First-principles data

At the r²SCAN+rVV10 level, GeH4 adsorbed on fluorinated α-Al2O3(0001), with 15.3 bridging F per nm² (coverage 0.73 per nm², intact) (remark: not checked against measurements) shows an adsorbate binding energy E_b (more negative = stronger binding) of -0.16 eV.

At the r²SCAN+rVV10 level, Si substituting for Sc at the coincidence interface of Al3Sc(111) with two sheets of graphene (solute coverage of one atom per 0.87 nm², surface unit cells matched 3:16, relative rotation 30°, 1.8% and 1.8% strain on graphene) (remark: not checked against measurements; an idealized interface, with no sites tried inside the graphene; the solute relaxes over 1 Å off that site) shows a segregation energy at the most stable site, relative to a substitutional site in bulk Al₃Sc (negative = favorable segregation) of -1.26 eV.

According to PBEsol on HSE06 geometries, the model's 15 Al atoms bonded to four O in the amorphous Al2O3 in a stack of Al₂O₃-on-Al₀.₂₅Ga₀.₇₅N heterostructure with (0001) substrate orientation (remark: atoms' shifts narrowly missed their lab check; one small model of the interface; the glass has partly ordered; the frozen core made Al's shifts 12% off in test molecules; includes this model's interface dipole) has a mean initial-state Al 2p binding energy shift relative to the average in the Al₀.₂₅Ga₀.₇₅N interior of 0.35 eV, a lower end of the range of initial-state Al 2p binding energy shifts from the average line inside the Al₀.₂₅Ga₀.₇₅N of -0.18 eV and a max ΔBE(Al 2p), initial state only, vs. the mean line inside the Al₀.₂₅Ga₀.₇₅N of 0.81 eV.

According to r²SCAN+rVV10, an unsupported 8-cation-layer (110) slab cleaved from ferroelectric o-HfO₂ (Pca21) (polar axis: c, adsorbed HF: 3 per face, cell area: 36 Å²) (remark: not checked against measurements) has a vertical distance from cation layer 1 to cation layer 2, counted from the surface and averaged over the upper and lower faces of 1.613 angstrom, a vertical distance from cation layer 2 to cation layer 3, counted from the surface and averaged over the upper and lower faces of 2.016 angstrom, a vertical distance from cation layer 3 to cation layer 4, counted from the surface and averaged over the upper and lower faces of 1.602 angstrom and a vertical distance from cation layer 4 to cation layer 5, counted from the surface and averaged over the upper and lower faces of 2.026 angstrom.